Calculated properties

lanthanum aluminium oxide (LaAlO3) [Cmcm] | r²SCAN | shear modulus: 61 GPa | Young's modulus: 160 GPa
CoGe7 [P-3m1] | r²SCAN | calculated band gap: 0.00 eV